DFT results

| Formula | System | Method | Remark | Result |
|---|---|---|---|---|
| hydroxylated α-Al2O3(0001), with 5.1 terminal OH and 5.1 bridging OH per nm² | recoil ejection of OH from the surface, T = 0 K, supercell area 1.37 nm², one trajectory following a 6.835 eV outward normal recoil of the whole OH species, with its O atom 0.61 Å deeper than the topmost atom and 1 O–Al bond to the surface | r²SCAN molecular dynamics | - | rise of the OH (at 6.39 fs) 0.53 Å; rise of the OH (at 14.08 fs) 1.05 Å; rise of the OH (at 23.03 fs) 1.52 Å; rise of the OH (at 36.53 fs) 2.05 Å; rise of the OH (at 51.53 fs) 2.52 Å |
| hydroxylated monoclinic HfO2(-111), with 2.3 terminal OH, 2.3 bridging OH and 2.3 H2O per nm² | recoil ejection of OH from the surface, T = 0 K, supercell area 1.31 nm², one trajectory following a 8.088 eV outward normal recoil of the whole OH species, with its O atom 0.56 Å deeper than the topmost atom and 1 O–Hf bond to the surface | r²SCAN molecular dynamics | the fragment may still share charge with the slab where its flight was stopped | rise of the OH (at 50.29 fs) 3.56 Å; rise of the OH (at 59.24 fs) 4.01 Å; rise of the OH (at 70.11 fs) 4.53 Å; rise of the OH (at 81.09 fs) 5.04 Å |